First-principles data

Within hybrid DFT (HSE06), orthorhombic ordered Sr0.5Ca0.5Mg2SiSn [Amm2, no. 38] (on the lattice of SrCaMg4Ga2Sn2) is found to have an average DOS within approximately ±0.2 eV of the Fermi level of 0.274 states/eV per atom. orthorhombic In3Cu3AuAg2Y3 [Imm2, no. 44] was studied in DFT (r2SCAN), where its ρ equals 8.575 g/cm^3, its average nearest-neighbor distance ⟨d_NN⟩ equals 2.898 Å, its length of lattice vector a equals 4.801 Å, its lattice parameter b equals 14.43 Å, its unit-cell parameter c equals 6.789 Å and its average distance from Ag to its 8 nearest neighbors equals 2.947 Å. trigonal AlScYN3 [P3m1, no. 156] (+1% uniaxial strain along [0001]) was studied in hybrid DFT (HSE06), where its theoretical E_g equals 1.28 eV. Within PBEsol+D3(BJ)+U, tetragonal ordered Mg0.5Cd0.25Zn0.25Te [I-42m, no. 121] is found to have a V/N of 30.9 A^3/atom. monoclinic In2Ga4AsP3BiSb [C2, no. 5] was studied in MS0, where its V/N equals 25.6 A^3/atom. Within HSE06+D3(BJ), rhombohedral SnCu2Cl6 [R3, no. 146] (remark: without LO-TO splitting) is found to have a maximum zone-center phonon frequency (no LO-TO splitting) of 310 1/cm. trigonal CoBaSiO6 [P312, no. 149] was studied in DFT (r2SCAN) (remark: not the ground state), where its V/N equals 12.9 A^3/atom. rhombohedral ordered In0.4Al0.6P0.8Sb0.2 [R3m, no. 160] (+2% biaxial strain in the (11-20) plane) was studied in r2SCAN+D3(BJ), where its strain energy equals 8.909 meV per atom and its mean in-plane normal stress in the tension-positive convention equals 2.936 GPa.